Be2Pb2As3P [R3m]
functional: PET-OMAD-S (machine-learned potential)
remark: doubtful: the cell and its end members may not have kept one structure
E_mix (ref. BePbAs2 and BePbP2, both R3m): 11.38 meV atom⁻¹

BePbAsP [R3m]
functional: PBEsol
remark: doubtful: the cell and its end members may not have kept one structure
E_mix (ref. BePbAs2 and BePbP2, both R3m): 22.21 meV atom⁻¹